hexagonal MoTe₂, Na_Mo; HSE06 hybrid DFT (remark: a charge may not be stable; a further charge may be stable); lowest stable charge state: -2 e
ζ-Nb₂O₅, Arᵢ; HSE06 hybrid DFT (remark: a lower state may be missing; the carriers may be the host's own; a charge may not be stable; a further charge may be stable; this method missed its lab check); lowest stable charge state: 0.00 e
monoclinic As₂Se₃ (P2₁/c, No. 14), Pd_As, 4e Wyckoff site, 3 Se neighbours, mean distance 2.42 Å; HSE06 hybrid DFT (remark: a charge may not be stable; a further charge may be stable); lowest stable charge state: -3 e
rhombohedral GeTe, O_Te; HSE06 hybrid DFT (remark: a charge may not be stable; this method missed its lab check); lowest stable charge state: -4 e
cristobalite-like GeSe₂ (I4̄2d, No. 122), Wᵢ; r2SCAN+rVV10 with HSE06 band edges (remark: a lower state may be missing; a charge may not be stable; a further charge may be stable); lowest stable charge state: -4 e
ordered Ga₀.₅Al₀.₅Sb (P4̄m2, No. 115), Nᵢ, alloy with ordered site occupancies; DD-RSH-CAM (remark: a lower state may be missing; this method missed its lab check); lowest stable charge state: -1 e
polar orthorhombic ZrO₂, Coᵢ; r2SCAN with HSE06 band edges (remark: a lower state may be missing; a further charge may be stable); lowest stable charge state: -3 e
InAlP2 (P-4m2), Co on Al's site; r2SCAN with HSE06 band edges (remark: a charge may not be stable; this method missed its lab check); lowest stable charge state: -2 e
Ge4SeS3 (P-1), Au on Ge's site, an ordered alloy, on the 2i site with 2 S + 1 Se neighbours at a mean 2.48 Å; HSE06 hybrid DFT; lowest stable charge state: -3 e
luzonite Ga₀.₇₅Al₀.₂₅As, Ru_Al, alloy with ordered site occupancies; r2SCAN with HSE06 band edges (remark: a charge may not be stable); lowest stable charge state: -2 e
YAG (Al₅Y₃O₁₂) (Ia3̄d, No. 230), P_Y; r2SCAN with HSE06 band edges; lowest stable charge state: -2 e
ferroelectric LiNbO3 (R3c), interstitial Cl; DD-RSH-CAM (remark: a lower state may be missing; a further charge may be stable; this method missed its lab check); lowest stable charge state: -1 e